Relaxed structures from a DFT study of the reaction TaF5* + H* → TaF4* + HF* on Al-terminated Al3Ta(110) precovered with 17.2 H per nm²

They can include metastable forms and reference structures, such as a clean host or a free molecule. Learned potentials proposed many of the starting structures, and made any amorphous part.

A slab (Al66H24Ta18), relaxed in rev-vdW-DF2 with the first 48 atoms held:
108
Lattice="10.8783 0 0 -2.7196 12.8247 0 0 0 25" pbc="T T F"
Al 1.36 2.138 6
Al 4.079 2.138 6
Al 6.799 2.138 6
Al 9.518 2.138 6
Al -1.36 6.412 6
Al 1.36 6.412 6
Al 4.079 6.412 6
Al 6.799 6.412 6
Al -1.36 10.687 6
Al 1.36 10.687 6
Al 4.079 10.687 6
Al 6.799 10.687 6
Al 0 0 7.36
Ta 2.72 0 7.36
Al 5.439 0 7.36
Ta 8.159 0 7.36
Ta 0 4.275 7.36
Al 2.72 4.275 7.36
Ta 5.439 4.275 7.36
Al 8.159 4.275 7.36
Al 0 8.55 7.36
Ta 2.72 8.55 7.36
Al 5.439 8.55 7.36
Ta 8.159 8.55 7.36
Al 1.36 2.138 8.72
Al 4.079 2.138 8.72
Al 6.799 2.138 8.72
Al 9.518 2.138 8.72
Al -1.36 6.412 8.72
Al 1.36 6.412 8.72
Al 4.079 6.412 8.72
Al 6.799 6.412 8.72
Al -1.36 10.687 8.72
Al 1.36 10.687 8.72
Al 4.079 10.687 8.72
Al 6.799 10.687 8.72
Ta 0 0 10.079
Al 2.72 0 10.079
Ta 5.439 0 10.079
Al 8.159 0 10.079
Al 0 4.275 10.079
Ta 2.72 4.275 10.079
Al 5.439 4.275 10.079
Ta 8.159 4.275 10.079
Ta 0 8.55 10.079
Al 2.72 8.55 10.079
Ta 5.439 8.55 10.079
Al 8.159 8.55 10.079
Al 1.406 2.133 11.439
Al 4.079 2.144 11.441
Al 6.787 2.13 11.406
Al 9.48 2.158 11.44
Al -1.307 6.41 11.371
Al 6.771 6.412 11.373
Al -1.366 10.664 11.437
Al 1.357 10.67 11.422
Al 1.397 6.426 11.451
Al 4.077 6.427 11.462
Al 4.095 10.682 11.521
Al 6.8 10.703 11.458
Ta 8.158 8.517 12.709
Ta 2.723 0.003 12.769
Ta 0.007 4.37 12.796
H 8.173 6.701 12.763
Al -0.038 8.597 12.777
Al 5.468 8.557 12.793
Ta 8.171 0.026 12.868
Al -0.017 0.196 12.905
Al 2.76 4.201 12.897
Al 8.209 4.166 12.908
Ta 5.501 4.321 12.859
Ta 2.725 8.554 12.891
Al 2.728 12.656 12.946
H 0.319 2.575 13.089
H 4.121 1.089 13.295
H -1.431 11.902 13.554
H 4.985 2.753 13.657
H 1.327 8.041 14.05
Al 6.847 2.088 14.09
Al 1.172 10.693 14.138
Al -1.343 6.503 14.235
Al 4.028 6.491 14.213
Al 6.766 6.568 14.242
Al 6.893 10.643 14.175
Al 1.321 6.221 14.291
Al 2.064 2.041 14.38
H 8.206 0.965 14.472
Al 9.961 2.471 14.541
Al -1.393 10.153 14.504
Al 4.01 10.538 14.453
H 5.442 11.951 14.454
H 2.669 0.32 14.586
H -0.056 4.245 14.624
H 5.929 4.701 14.596
H 3.324 8.642 14.63
H 5.676 9.919 15.119
H 8.153 5.973 15.259
H 5.358 6.864 15.344
H 0.735 2.01 15.392
Al 4.779 3.393 15.418
H 2.697 5.976 15.366
H 0 6.803 15.402
H 8.221 11.1 15.358
H 3.462 2.326 15.523
H 6.14 2.215 15.649
H 9.178 2.53 15.932
H 3.575 11.019 15.926
H 4.739 4.235 16.768
